DFT results

| compound | system | functional | remark | reaction energy (electronic) [eV] | reaction free energy at 200 °C with each gas at 1 bar [eV] | reaction free energy at 300 °C with each gas at 1 bar [eV] | reaction free energy at 400 °C with each gas at 1 bar [eV] |
|---|---|---|---|---|---|---|---|
| reaction Ni(iPr-dad)2(g) + 12 HCOOH(g) → Ni(s) + 4 HCN(g) + 24 CO(g) + 26 H2(g) | iPr-dad: 1,4-diisopropyl-1,4-diazabutadiene | optB88-vdW//rev-vdW-DF2 | this method missed its lab check, putting depositions too far uphill | 37.27 | 3.00 | -2.71 | -8.47 |
| the reaction 3 MoF6(g) + 7 SiH3CH3(g) → Mo3Si(s) + 6 SiF3CH3(g) + 21/2 H2(g) + CH3(g) | - | rev-vdW-DF2 | this method missed its lab check, putting depositions too far uphill | -19.56 | -23.83 | -24.63 | -25.46 |